An O atom (bonded to 3 Ga; 2.90 Å from the defect) at an O vacancy (charge 0; the missing O was bonded to 3 Ga; nearest metals Ga at 1.5 Å, Ga at 1.5 Å, Ga at 3.4 Å, Ga at 3.7 Å and Ga at 3.7 Å) in In-Ga-O in the amorphous phase (In:Ga at. ratio 1:5) was studied in HSE06 on r2SCAN geometries (remark: such values missed their lab check; a learned potential made the glass; includes a lasting rearrangement of the glass), where its ¹⁷O quadrupolar coupling constant C_Q equals 5.84 MHz.
Within GGA-PBEsol, the band of the Si-O stretch of OH bonded to Si (mixed with the bend of OH bonded to Si; motion of the slab's own bonds; 5 modes per cell) at the reacting site before the step O-H* + Si(nPr)Cl3 → O-SiCl3* + C3H8 on α-cristobalite SiO2(101) with 4.9 single silanols per nm² (1.6 nm² cell) (remark: such values missed their lab check in r2SCAN+rVV10) is found to have a harmonic vibrational frequency (intensity-weighted average) of 905 cm-1.
Within PBEsol on r2SCAN geometries, Pd_i in amorphous HfO<sub>2</sub> (q = 0 e, averaged over the simulation cells) (remark: not checked against measurements; a learned potential made the glass; may be too low, as a lower state was found) is found to have a ΔE‡ for 10 Å migration from the lowest-energy site of 2.09 eV.
interstitial H near the interface of amorphous SiO2 on β-Ga2O3(-201) (1.6 Å into the amorphous SiO2 from interface 2, bonded to 1 O at charge +1, bonded to 1 Ga at charge -1) was studied in HSE (remark: one site in one model; the H stays a proton, with its electrons on the stack's own atoms), where its net spin magnetic moment in charge state 0 equals 1 μ_B, its shortest interatomic distance from the H atom to a bonded neighbour, O, charge state 0 equals 1.039 Å, its atomic charge of H in the intrinsic atomic orbital basis, charge state 0 equals 0.33 e and its largest local magnetic moment by Hirshfeld analysis, on Ga, charge state 0 equals 0.42 μ_B.
Au_W in a-WSi<sub>2</sub> (mean value over the sites sampled) was studied in r²SCAN (remark: not checked against measurements; a learned potential made the glass; some hops differ from the host atom's; sites were chosen for an easy hop of the host's atom), where its binding energy with an adjacent tungsten vacancy, positive when binding is favorable equals 0.66 eV and its ΔE<sub>a</sub> vs W self-diffusion, vacancy hop (barrier difference − binding) equals -1.81 eV.
Within r2SCAN+rVV10, a Si atom (in a molecule with no bond to the surface; bonded to N and 3 C) of intact adsorbed SiMe3(NEt2) on amorphous Al2O3 with 7.2 OH per nm² (coverage 0.90 per nm²) (remark: one small patch, and a learned potential made the glass; the surface is metastable, as it has a lower form) is found to have a Si–N bond length of 1.78 Å, a Si-C bond length (min) of 1.86 Å, a largest bond length d(Si–C) of 1.87 Å and a z − z(top heavy atom of the adsorbate-free surface) of 1.6 Å.
Within r2SCAN+rVV10, a free-standing (011) film of 8 cation layers cut from monoclinic (P21/c) Hf0.5Zr0.5O2 (Hf and Zr in alternate planes, with 1 HCl taken up on each face per 38 Å² cell) (remark: not checked against measurements; sensitive to the arrangement of H) is found to have a layer-averaged cation Bader charge (cation layer 7, numbered from the side with the higher vacuum level) of 2.66 e and a layer-averaged cation Bader charge (cation layer 8, numbered from the side with the higher vacuum level) of 2.63 e.
ZnMe2 adsorbed on bare monoclinic HfO2(-111) (0.76 intact molecules per nm²) was studied in rev-vdW-DF2//r2SCAN+rVV10 (remark: not checked against measurements), where its adsorption energy (negative if bound) equals -0.78 eV.
The band of the rock of CH3 bonded to N (the 2nd highest in wavenumber of 3 such; one mode per cell) at the reacting site after the step SiMe3(NMe2) → SiMe3* + NMe2* on θ_O = 0.5 ML on W(110), threefold hollow sites, (2×1) (1.1 nm² surface cell) was studied in r2SCAN+rVV10 (remark: such values missed their lab check in r2SCAN+rVV10; the product may have lower forms), where its wave number (harmonic) equals 1147 cm-1 and its harmonic frequency ω of the deuterated analog (D for H) equals 928 cm-1.
intermediate II of the aqueous-phase, NH<sub>3</sub>-assisted hydrolysis of Ge–Si in Ge(OH)<sub>3</sub>–SiH<sub>3</sub> (SiGe cluster) (3 further explicit waters, etchant at 1 mol/L, associative path; at this point: with the bond broken and a new group on the center) was studied in ωB97M-V/SMD//B3LYP-D4, where its charge of the central Ge in Knizia's intrinsic atomic orbital scheme equals 1.78 e and its intrinsic atomic orbital (IAO) charge of the departing silicon equals -0.25 e.
the reaction Cu(cyclo[CCH2CH2CHCHCH2CH2CH])* → Cu* + cyclo[CCH2CH2CHCHCH2CH2CH]* on Al/Cu-terminated θ-CuAl2(101) was studied in optB88-vdW//rev-vdW-DF2 (remark: the same calculation in rev-vdW-DF2 missed its lab check; the saddle has no imaginary mode on a rigid slab; the saddle is mainly another motion than the bond's breaking), where its intrinsic activation energy of the surface step, from the adsorbed reactant equals 0.20 eV.
an antiparallel MgCl<sub>2</sub>/PtSe<sub>2</sub> heterobilayer (MgCl<sub>2</sub> on top) sliding from AbC AcB to AbC BaC stacking (stacking sequence read from the bottom up, capital letters denote anions, lattice-matched by strain) was studied in HSE06-D3(BJ) on r2SCAN+rVV10 geometries (remark: not checked against measurements), where its change in the electrostatic potential jump, upper minus lower vacuum equals -20.9 mV and its switchable 2D sheet polarization (half the size of the change in dipole per area normal to the plane) equals 0.092 pC/m.
oxygen vacancy (V_O) in amorphous indium gallium tin oxide with In:Ga:Sn = 1:1:1 (mean across sites) was studied in HSE06 (relaxed in HSE06) (remark: a learned potential made the glass; not checked against measurements; the RPA puts such levels lower in energy; some of its traps are shallow in r2SCAN, and may ionise in a larger cell), where its trap depth E<sub>c</sub> − E<sub>t</sub> (2+/0) equals -0.34 eV, its E<sub>C</sub> − ε(+2/0) after any downhill hop in each charge state equals -0.35 eV and its trap depth of ε(+2/0) below the CBM, no hop between the two charge states equals -0.17 eV.
Within r2SCAN-D4/SMD//B3LYP-D4, the oxidation by aqueous H<sub>2</sub>O<sub>2</sub> plus HCl of the Si-Si back bond of SiHF-Si on an edge of an H-capped Si10 cluster ((100) model) (1 mol dm⁻³ preassociated etchant, 3 further water molecules treated explicitly, oxidation in one elementary step) (remark: this method missed its lab check; the change with temperature is unreliable) is found to have a base-10 logarithm of the per-bond Eyring rate in s⁻¹ at 80 °C and a pre-associated etchant concentration of 1 mol L⁻¹ of 3.0.
Within r²SCAN, an O atom (bonded to 1 In and 3 Zn; 2.51 Å from the defect) at an O vacancy holding two H (charge +2; as one H on metal and a hydroxyl; the missing O was bonded to 1 In and 3 Zn; nearest metals Zn at 1.7 Å, In at 1.9 Å, Zn at 2.2 Å, Zn at 2.7 Å and In at 3.3 Å) in amorphous In-Zn oxide (In:Zn = 1:2) (remark: such values missed their lab check; a learned potential made the glass) is found to have a ¹⁷O quadrupolar coupling constant C_Q of -1.94 MHz and an asymmetry parameter η of the electric field gradient tensor of 0.67.
Within r2SCAN+rVV10, Ru(EtCp)2 adsorbed on bare β-Mo2N(001) (coverage 0.69 per nm², intact) (remark: this method missed its lab check; partly dissociated, with a bond stretched by over 18%; the surface is metastable, as it has a lower form) is found to have an adsorption energy (negative if bound) of -2.91 eV.
A suspended 0.45 nm diameter [001]-oriented nanowire of TiSi<sub>2</sub> (space group No. 63) (modeled as a periodic TiSi<sub>3</sub> cell of 4 atoms) was studied in r²SCAN (remark: not checked against measurements; partly reconstructed from the ideal cut; magnetic here, unlike the bulk, perhaps spuriously), where its excess energy with respect to bulk at 0 K with diamond-cubic silicon as the reference for surplus atoms equals 1.712 eV/atom and its E<sub>excess</sub>/A<sub>nominal</sub> at 0 K (surplus atoms vs. diamond Si) equals 2.18 J/m2.
The band of the Ga-O stretch of OH bonded to Ga (mixed with the bend of OH bonded to two Zn; the lower in wavenumber of 2 such; 2 modes per cell) at the reacting site before the step O-H* + HfCl4 → O-HfCl3* + HCl on amorphous InGaZnO<sub>4</sub> surface carrying 6.9 × 10¹⁴ OH/cm² (1.2 nm² surface cell) was studied in r2SCAN+rVV10 (remark: not checked against measurements; one small patch, and a learned potential made the glass), where its IR intensity per cell with the field normal to the surface equals 25 km/mol.
attack by H<sub>2</sub>O<sub>2</sub>, with retention of its O–O bond, that ruptures the Ge–O bond of a GeF<sub>3</sub>-OGe(OH)<sub>3</sub> cluster representing GeO<sub>2</sub> in aqueous medium (microsolvated by 3 extra waters, 1 mol/L etchant, associative route) was studied in PBE0-D3(BJ)/SMD//B3LYP-D4 (remark: this method missed its lab check), where its maximum Gibbs energy rise from the reactants or any on- or off-path minimum to a later transition state at 25 °C equals 40.3 kJ/mol and its log₁₀(k<sub>TST</sub>/s⁻¹) per bond (25 °C, [etchant] = 1 M) equals 5.7.
Within r2SCAN+rVV10, the etch step (*Ge)(*GeH)2GeH + NF2(g) → (*Ge)(*GeH)2Ge• + NHF2(g) (NF2• taking H) on slab of Ge(110) whose top-layer atoms are each capped with one H (cell area 1.36 nm²) is found to have a ΔE<sub>ZPE</sub>, adsorbed reactant to TS of -0.05 eV, a zero-point correction to the barrier measured from the separated reactants of -0.04 eV, a vibrational zero-point correction to ΔE<sub>ads</sub> of the unreacted molecule of 0.02 eV and a ZPE(separated products) − ZPE(separated reactants) of 0.16 eV.
Within r²SCAN, an added carbon atom in amorphous Ta<sub>50</sub>C<sub>25</sub>N<sub>25</sub> (in one cell, at the most stable site, with nearby atoms C 1.46, Ta 2.14, Ta 2.28, Ta 2.39, Ta 2.46, Ta 2.47, Ta 2.68 Å away) (remark: a learned potential made the glass) is found to have a lowest of the three C vibrational frequencies with host atoms fixed of 412 cm-1, a ν<sub>2</sub> of C (fixed host, ν<sub>1</sub> ≤ ν<sub>2</sub> ≤ ν<sub>3</sub>) of 508 cm-1 and a highest of the three C vibrational frequencies with host atoms fixed of 873 cm-1.
An O atom (bonded to 3 Ga; 3.20 Å from the defect) at an O vacancy (charge 0; the missing O was bonded to 3 Ga; nearest metals Ga at 1.4 Å, Ga at 1.7 Å, Ga at 2.3 Å, Ga at 3.0 Å and Ga at 3.6 Å) in non-crystalline Ga<sub>2</sub>O<sub>3</sub> was studied in LAK on r2SCAN geometries (remark: such values missed their lab check; a learned potential made the glass), where its ¹⁷O quadrupolar coupling constant C_Q equals 4.66 MHz.
Within PBE0-D3(BJ)//ωB97X-D3(BJ), gaseous NiH2 (remark: a ground state's spin is unsure) is found to have a singlet–triplet energy difference (singlet minus triplet) of 11.1 kJ/mol.
the reaction Zr(CH3CH(CH2)CH3)Cp2Cl* → Zr(CH3C(CH2)CH3)Cp2Cl* + H* on Al-terminated D023-ZrAl3(110) was studied in r2SCAN+rVV10//rev-vdW-DF2 (remark: this method puts whole depositions too far uphill), where its reaction energy at infinite separation of the adsorbed species equals 0.02 eV.
Within harmonic transition-state theory on optB88-vdW//rev-vdW-DF2, the reaction Ni(tmeda)Cl2* → Ni(CH3N(CH2)CH2CH2N(CH3)CH3)Cl2* + H* on Al-terminated Ni2Al3(10-11) (tmeda: tetramethylethylenediamine) (remark: the same calculation in rev-vdW-DF2 missed its lab check on barriers; it probably has a faster way to split) is found to have a log10 of the forward rate coefficient in s⁻¹ at 200 °C of -0.3, a log10 of the forward rate coefficient in s⁻¹ at 300 °C of 2.0, a log10 of the forward rate coefficient in s⁻¹ at 400 °C of 3.6, a log10 k<sub>b</sub> (s⁻¹ per site, unit coverages) at 300 °C of -2.0 and a log10 of the fraction of gas-phase collisions with the surface that lead to reaction at 300 °C of 0.0.
Within ωB97M-V//ωB97X-D3(BJ), gaseous W((CH3)3CN)2(CH3NCH2)(N(CH3)2) is found to have a spin multiplicity M of the ground electronic state of 2.
An In atom (bonded to 5 O; 3.63 Å from the defect) at an O vacancy holding two H (charge +2; as one H on metal and a hydroxyl; the missing O was bonded to 3 In and 1 Zn; nearest metals Zn at 1.7 Å, In at 2.0 Å, In at 2.6 Å, In at 3.0 Å and In at 3.6 Å) in In-Zn-O in the amorphous phase (In:Zn at. ratio 1:3) was studied in r²SCAN (remark: such values missed their lab check, which had only other elements; a learned potential made the glass), where its ¹¹⁵In quadrupolar coupling constant C_Q equals -253 MHz and its asymmetry parameter η of the electric field gradient tensor equals 0.68.
An O atom (neighbours Ga at 1.89 Å (which has 4 O), Ga at 1.92 Å (4 O), Ga at 1.97 Å (6 O), Zn at 2.07 Å (6 O)) in Ga-Zn-O in the amorphous phase (Ga:Zn at. ratio 5:1) (pristine structure from quench run 3) was studied in r²SCAN (remark: not checked against measurements; a learned potential made the glass), where its O 1s XPS binding energy shift (initial-state approximation) referenced to the mean of all O sites in the defect-free film equals 0.45 eV.
A nearest-neighbor Sn<sub>Ga</sub>–Cd<sub>Ga</sub> pair in GaN (charge +1, spin 1/2, about Cs symmetry, nucleus: Sn with 4 N at 2.02 to 2.05 Å, part of the defect, 5.2 Å from the atom with the most spin) was studied in r2SCAN on HSE06 geometries (remark: the isotropic part lacks core polarization), where its a<sub>iso</sub>(¹¹⁹Sn) equals 38.0 MHz and its A<sub>dip</sub>(¹¹⁹Sn) (A∥ = A<sub>iso</sub> + 2A_dip) equals -3.47 MHz.
Rh on Zn's site in wurtzite ZnO (space group P63mc) (charge 0, spin 3/2, about C3v symmetry, nucleus: O with 3 Zn at 1.96 Å and 1 Rh at 2.12 Å, 2.12 Å from the atom with the most spin, mean of 3 alike) was studied in PBEsol on HSE06 geometries, where its ¹⁷O isotropic hyperfine coupling constant equals -18.2 MHz, its electron–nuclear dipolar coupling constant T for ¹⁷O (A∥ = A<sub>iso</sub> + 2T) equals -5.03 MHz, its nuclear quadrupole coupling constant of ¹⁷O equals -0.65 MHz and its spin density integrated over the atom's Voronoi cell equals 0.170 electrons.
Within r²SCAN, tetragonal (P42/nmc) HfO2 with Tb on 6.25% of the cation sites and compensating vacancies on 1.56% of the O sites (stress-free, one quasi-random Hf30Tb2O63 cell) (remark: the same calculation in r2SCAN+rVV10 missed its lab check; the tetragonal cell is distorted, and is tetragonal only on average; functionals disagree widely; the atoms moved further after the cell was relaxed, which leaves some stress) is found to have a tr(ε^S)/3 (static, relative) of 44.0, a lowest principal clamped static permittivity ε^S of 19.8, an ε<sub>2</sub>^S (static, ε<sub>1</sub>^S ≤ ε<sub>2</sub>^S ≤ ε<sub>3</sub>^S, principal values) of 40.3 and a largest principal static relative permittivity ε^S of 71.8.
Al diffusion along the Σ13 (510)[001] STGB in bcc Mo was studied in RPBE (remark: the same calculation in r2SCAN missed its lab check), where its energy of the segregated solute minus that at its most stable site in bulk Mo equals -0.27 eV.